Computed values

compound & symmetry & theory & result \\
\hline
F8GaIn2 & C2/m, monoclinic & r2SCAN & Ga quadrupolar coupling constant CQ (absolute value) 23.9 MHz; highest Ga NQR frequency 12.0 MHz \\
CoCrMgS4 & Imma, orthorhombic & r2SCAN & Co quadrupolar coupling constant CQ (absolute value) 14.0 MHz; highest Co NQR frequency 2.95 MHz; Cr-site Vzz -1.62 ×10²¹ V/m²; EFG asymmetry (Cr) 0.95; Cr quadrupolar coupling constant CQ (absolute value) 5.87 MHz; highest Cr NQR frequency 3.34 MHz \\
AuIn2Mg5Pd2 & P4/mbm, tetragonal & r2SCAN & In quadrupolar coupling constant CQ (absolute value) 92.7 MHz; highest In NQR frequency 14.9 MHz \\
LaNi4Zn & Cmmm, orthorhombic & r2SCAN & Zn quadrupolar coupling constant CQ (absolute value) 19.8 MHz; highest Zn NQR frequency 5.26 MHz \\
As3Ca2HfRh4 & P-4m2, tetragonal & r2SCAN & Hf quadrupolar coupling constant CQ (absolute value) 352 MHz; highest Hf NQR frequency 75.5 MHz \\
CaF2KMg5NaO22Si8 & C2, monoclinic & r2SCAN & Na quadrupolar coupling constant CQ (absolute value) 2.54 MHz; highest Na NQR frequency 1.44 MHz; Ca-site Vzz 4.01 ×10²¹ V/m²; EFG asymmetry (Ca) 0.88; Ca quadrupolar coupling constant CQ (absolute value) 3.96 MHz; highest Ca NQR frequency 0.778 MHz \\
Cu2Mg2Pd3 & C2/m, monoclinic & r2SCAN & Cu quadrupolar coupling constant CQ (absolute value) 4.45 MHz; highest Cu NQR frequency 2.28 MHz \\
Co6Sc3Si2 & Im-3m, cubic & r2SCAN & Co quadrupolar coupling constant CQ (absolute value) 18.1 MHz; highest Co NQR frequency 3.54 MHz; Si-site Vzz 2.67 ×10²¹ V/m²; EFG asymmetry (Si) 0.00 \\
CaMnBr4 & C2/m & r²SCAN+U+rVV10 & Mn quadrupolar coupling constant CQ (absolute value) 8.09 MHz; highest Mn NQR frequency 2.29 MHz \\
O3TaZn & P-1, triclinic & r2SCAN & Ta quadrupolar coupling constant CQ (absolute value) 2655 MHz; highest Ta NQR frequency 568 MHz \\
In3Al2F9 & R-3c & r2SCAN & Al quadrupolar coupling constant CQ (absolute value) 1.71 MHz; highest Al NQR frequency 0.513 MHz \\
Cu2La2Rh5Sb & P4/mbm, tetragonal & r2SCAN & Cu quadrupolar coupling constant CQ (absolute value) 35.1 MHz; highest Cu NQR frequency 18.1 MHz; Sb-site Vzz 5.34 ×10²¹ V/m²; EFG asymmetry (Sb) 0.00; Sb quadrupolar coupling constant CQ (absolute value) 70.2 MHz; highest Sb NQR frequency 21.1 MHz \\
V2Rh9Al & P4/mmm & r2SCAN & Al quadrupolar coupling constant CQ (absolute value) 1.07 MHz; highest Al NQR frequency 0.320 MHz \\
CuGd2KS4 & Cmcm, orthorhombic & r2SCAN & Gd quadrupolar coupling constant CQ (absolute value) 64.1 MHz; highest Gd NQR frequency 32.2 MHz; Cu-site Vzz -2.29 ×10²¹ V/m²; EFG asymmetry (Cu) 0.86; Cu quadrupolar coupling constant CQ (absolute value) 12.2 MHz; highest Cu NQR frequency 6.81 MHz \\
Li2HgAlF8 & Cmmm & r2SCAN & Al quadrupolar coupling constant CQ (absolute value) 6.76 MHz; highest Al NQR frequency 2.00 MHz \\
Cl6KSb & C2/c, monoclinic & r²SCAN+rVV10 & Sb quadrupolar coupling constant CQ (absolute value) 37.6 MHz; highest Sb NQR frequency 10.9 MHz \\